Simulation summary

AgTlSe2 (R-3m), -1.2% biaxial strain in the (11-20) plane by HSE06 (remark: doubtful: the cells may differ in a second way, such as a distortion that only some of them made, so their differences needn't come from the stated change) -> density of states within about 0.2 eV of the Fermi level 0.140 states/eV per atom, energy relative to the unstrained cell -8.016 meV/atom, mean in-plane stress, positive in tension -1.264 GPa
As2La3Se (Immm, no. 71), on the lattice of La3As2S by PBEsol -> density of states within about 0.2 eV of the Fermi level 0.300 states/eV per atom
AuBr2I2Tl (C2/c, no. 15) by r2SCAN+rVV10 -> mean distance from Br to its nearest neighbour 2.486 Å, mean distance from I to its nearest neighbour 2.622 Å
Cu2Ga2MgTi (P-3m1, no. 164) by RPA@r2SCAN -> formation energy -0.30 eV/atom
Ni3O6Pt (R3, no. 146) by AM05 -> magnetic moment 0.00 μB/atom
GePtZr (F-43m, no. 216) by GLLB-SC -> hole mass (harmonic mean over directions) 0.355 m_e
Ta3Al5 (Fmm2) by OFR2 -> formation energy -0.13 eV/atom
O4SiZn2 (I-42m, no. 121), at 12 GPa by r2SCAN -> change in volume -8.826 %